Simulation summary

amorphous InGaZnO4 (cooled at 3 K/ps), O atom (neighbours Ga at 1.86 Å (which has 4 O), Zn at 2.02 Å (4 O), Zn at 2.08 Å (4 O), Zn at 2.17 Å (4 O); 2.56 Å from the defect) at an O vacancy (charge +2; the missing O was bonded to 1 In and 2 Ga; nearest metals Ga at 2.4 Å, Zn at 2.7 Å, Ga at 2.7 Å, In at 2.8 Å and Zn at 2.8 Å) | r2SCAN with a full core hole (remark: such values missed their lab check; a learned potential made the glass) | O K-edge XAS onset shift vs. the same atom in the defect-free structure: -0.39 eV | shift in the center of gravity of the O K-edge absorption relative to the same atom without the defect: -0.06 eV